rhombohedral VRuO3 in #161 by PBEsol -> enthalpy of formation -1.68 eV atom⁻¹